formula & symmetry & system & theory & remark & result \\
\hline
rhombohedral ScF$_{3}$ & R$\bar{3}$c & F$_\text{i}$[0] center, supercell size: 32 atoms, chemical potential limit: Sc-rich & GGA-PBEsol & - & defect formation energy 6.15 eV \\
SnPt$_{8}$ & I4/mmm & - & HSE & - & DOS within ~0.2 eV of E$_{F}$ 0.760 states/eV per atom \\
VRb$_{2}$F$_{2}$Br$_{4}$(100) & I4/mmm & 11.2-Å-thick slab & HSE & - & conduction band minimum below the vacuum level 5.04 eV \\
Hf4VC5 & R-3m & neutral C vacancy (site 2 of 3), 30-atom cell, from the pure elements & vdW-DF2 & doubtful: it includes the strain energy of another functional's geometry & defect formation energy 0.07 eV \\
Al$_{6}$Ni$_{5}$Pt & P4/mmm & Vac$_\text{Al}$[0] center (site 3 of 3), supercell size: 48 atoms, reference: pure elements & r²SCAN & - & defect formation energy 2.83 eV \\
ZnCd$_{6}$S$_{2}$Se$_{5}$ & R3m & - & r²SCAN & - & cell length a 4.230 angstrom; c lattice constant 72.98 angstrom \\
CsO$_{4}$Br & I4$_{1}$/amd & Vac$_\text{O}$[0] center, supercell size: 24 atoms, reference: pure elements & HSE & - & defect formation energy -0.58 eV \\
tetragonal Ag₂NaAsO₄ & I4̄2m & (100) surface plane, 9.9 Å thin film & HISS & - & computed band gap E$_{g}$ 2.84 eV \\
Sr3MgAl8 & R3m & neutral Mg vacancy, 48-atom cell & r²SCAN & - & average outward breathing displacement of the defect's nearest neighbours 0.024 angstrom; largest displacement magnitude among host-lattice atoms 0.253 angstrom \\
CuKS & Pnma & - & r2SCAN+D3(BJ)-ATM & - & electron effective mass m* 0.51 mₑ \\
Bi3Te2S & P-3m1 & Co substituting for Bi (next to 6 Te), 1 in 18 & rVV10 & - & computed highest occupied to lowest unoccupied eigenvalue gap 0.000 eV \\
MnNi2Zn & Fm-3m & - & r²SCAN & - & DOS within ~0.4 eV of E$_{F}$ 0.347 states/eV per atom; spin polarisation in the vicinity of the Fermi level -9.89 %; maximum local spin moment 3.734 μB \\
AuRuLa$_{4}$(010) & C2/c & 12.7-Å-thick slab & HSE & - & vacuum work function 2.93 eV \\
Zr6IrCu5 & Cmmm & (010) surface, 20.4 Å film & HISS & - & computed band gap E$_{g}$ 0.00 eV \\
CuInTe2 & R3m & - & SG4 & - & DOS within ~0.4 eV of E$_{F}$ 0.155 states/eV per atom \\
MgIn2Po4 & I-42m & (101) surface, 5.7 Å film & HSE & - & conduction band minimum below the vacuum level 4.19 eV \\
CaCrO3 & Pnma & - & optPBE-vdW & not the ground state & magnetic moment 0.40 μB per atom \\
AgBO$_{2}$ & C2/m & Si$_\text{B}$ center, on 1 of 8 sublattice sites & HSE & doubtful: it includes the strain energy of another functional's geometry & energy of substitution 1.35 eV \\
Au2Ga2Sb & P63/mmc & (0001) surface, 6.4 Å film & MGGAC & - & DOS within ~0.2 eV of E$_{F}$ 0.344 states/eV per atom \\
CoMn$_{3}$ & - & slab model of the (0001) surface, approx. thickness 8 Å, Ru instead of the outermost Co & GGA-PBEsol & - & ⟨d$_{NN}$⟩ 2.316 angstrom; vertical distance between the top and bottom atoms 6.157 angstrom; distance from a substituent to the closest unsubstituted atom of the slab 2.464 angstrom \\
PtIrZr$_{2}$Si$_{2}$(100) & Pmn2$_{1}$ & 3.9-Å-thick slab & r2SCAN+rVV10+SOC & - & E$_{surf}$ 2.57 J m-2 \\
AlFe$_{2}$Mo(110) & Fm$\bar{3}$m & 10.2-Å-thick slab & DFT-LDA & not the ground state & DOS within ~0.2 eV of E$_{F}$ 0.841 states/eV per atom; maximum local spin moment 0.000 μB \\
Ga$_{3}$N$_{2}$P(11$\bar{2}$0) & P3m1 & 5.1-Å-thick slab & HSE & - & computed band gap E$_{g}$ 1.68 eV \\
NiIrBaAs$_{2}$(100) & I$\bar{4}$m2 & 4.0-Å-thick slab & r2SCAN+rVV10 & - & DOS within ~0.2 eV of E$_{F}$ 0.780 states/eV per atom \\
HfMg$_{14}$Ca & P4/mmm & Vac$_\text{Mg}$[0] center (site 2 of 5), cell size N$_{atoms}$ = 32 & HISS & - & DOS within ~0.4 eV of E$_{F}$ 0.466 states/eV per atom \\
Ru$_{2}$LaGeSi & I4mm & - & PET-MAD-S 1.6 (machine-learned potential) & - & C44 47.21 GPa; Poisson's ratio (Voigt–Reuss–Hill average) 0.299; aggregate compressional wave velocity V$_{P}$ 4.371 km/s; S-wave velocity of the polycrystalline material 2.341 km/s; elastic Debye temperature θ$_{D}$ 294.7 K \\
Mg2B & C2/m & - & r²SCAN & - & ΔH$_{f}$ -0.07 eV atom⁻¹ \\
Pd$_{2}$TiMg & Cmmm & - & GGA-PBEsol & - & B$_{0}$ 123 GPa \\
LuYO$_{3}$(0001) & R$\bar{3}$ & 5.0-Å-thick slab & HSE & - & valence band maximum below the vacuum level 4.06 eV \\
Ti$_{3}$NTe & Cmcm & - & optPBE-vdW & - & DOS within ~0.4 eV of E$_{F}$ 0.730 states/eV per atom \\
Ir$_{2}$YP$_{2}$ & - & slab model of the (100) surface, thickness ≈ 8 Å, indices referred to the ordered cell, Co substituted for the outermost Ir & HSE & - & vacuum work function 4.20 eV \\
trigonal SnPbK₂As₂ & P3m1 & (112̄0) surface plane, 4.2 Å thin film & GGA-PBEsol & - & E$_{surf}$ 0.37 J m-2 \\